Task: estimate the HSE06 on r2SCAN geometries result for an O atom (bonded to 3 In and 1 Zn; 3.38 Å from the defect) at interstitial H (charge -1; as a hydroxyl; nearest metals In at 2.6 Å, In at 2.7 Å, In at 2.7 Å, In at 2.7 Å and In at 2.7 Å) in amorphous In-Ga-Zn-O (In:Ga:Zn = 4:1:1) (remark: such values missed their lab check; a learned potential made the glass; the structure isn't a minimum in HSE06; it may ionize in a larger cell; metals trap two of the electrons, and in HSE06 such forms are almost never as stable as charge +1).
Answer: quadrupole coupling C_Q of ¹⁷O -3.50 MHz

Task: estimate the HSE06 on r2SCAN geometries result for an O atom (bonded to 2 In and 4 Zn at 2.13 to 2.35 Å) in amorphous In-Ga-Zn oxide (In:Ga:Zn = 5:1:6) (defect-free, quenched sample 7) (remark: such values missed their lab check; a learned potential made the glass).
Answer: quadrupole coupling C_Q of ¹⁷O 2.19 MHz

Q: What does DFT (r2SCAN) give for an O atom (bonded to 3 In and 1 Zn at 1.98 to 2.30 Å) (the higher in coupling of 2 such) in amorphous In-Zn oxide (In:Zn = 2:1) (defect-free, quenched sample 6) (remark: such values missed their lab check; a learned potential made the glass)?
A: The quadrupole coupling C_Q of ¹⁷O is 2.03 MHz and the field-gradient asymmetry η is 0.80.

Task: estimate the HSE06 on r2SCAN geometries result for an O atom (bonded to 2 In and 1 Ga; 2.97 Å from the defect) at an O vacancy with one H 3.7 Å away (charge -1; as H on metal; the missing O was bonded to 1 In, 1 Ga and 1 Zn; the metals nearest to the vacant site are In at 2.2 Å, In at 2.6 Å, Ga at 3.3 Å, Zn at 3.6 Å and Ga at 3.8 Å) in amorphous In-Ga-Zn-O (In:Ga:Zn = 2:1:1) (remark: such values missed their lab check; a learned potential made the glass; it may ionize in a larger cell; metals trap two of the electrons, and in HSE06 such forms are almost never as stable as charge +1; includes a lasting rearrangement of the glass).
Answer: quadrupole coupling C_Q of ¹⁷O 5.97 MHz

Task: estimate the DFT (r2SCAN) result for an O atom (bonded to 1 In and 3 Zn; 3.63 Å from the defect) at an O vacancy holding one H (charge -1; as H on metal; the missing O was bonded to 2 In and 1 Zn; nearest metals Zn at 1.9 Å, In at 2.1 Å, In at 2.2 Å, Zn at 2.6 Å and Zn at 2.9 Å) in amorphous indium zinc oxide with an atomic In:Zn ratio of 1:3 (remark: such values missed their lab check; a learned potential made the glass; it may ionize in a larger cell; metals trap two of the electrons, and in HSE06 such forms are almost never as stable as charge +1).
Answer: quadrupole coupling C_Q of ¹⁷O 4.45 MHz and field-gradient asymmetry η 0.52

Task: estimate the HSE06 on r2SCAN geometries result for an O atom (bonded to 3 In and 1 Ga at 1.93 to 2.17 Å) in amorphous indium gallium oxide with an atomic In:Ga ratio of 3:1 (sample 5, generated by quenching, no defect introduced) (remark: such values missed their lab check; a learned potential made the glass).
Answer: quadrupole coupling C_Q of ¹⁷O -1.64 MHz

Q: What does DFT (r2SCAN) give for an O atom (bonded to 3 In; to 4 In without the defect; 3.48 Å from the defect) at interstitial H (charge +1; as a hydroxyl; nearest metals In at 2.4 Å, In at 2.7 Å, In at 2.7 Å, In at 2.8 Å and In at 2.8 Å) in amorphous In2O3 (remark: such values missed their lab check; a learned potential made the glass)?
A: The quadrupole coupling C_Q of ¹⁷O is -2.73 MHz and the field-gradient asymmetry η is 0.54.

Task: estimate the LAK on r2SCAN geometries result for an O atom (bonded to 2 Ga and 1 Zn; 3.22 Å from the defect) at an O vacancy (charge +2; the missing O was bonded to 1 Ga and 2 Zn; nearest metals Zn at 2.1 Å, Zn at 2.3 Å, Ga at 2.9 Å, Zn at 3.1 Å and Zn at 3.2 Å) in amorphous In-Ga-Zn-O (In:Ga:Zn = 1:1:4) (remark: such values missed their lab check; a learned potential made the glass).
Answer: quadrupole coupling C_Q of ¹⁷O 3.74 MHz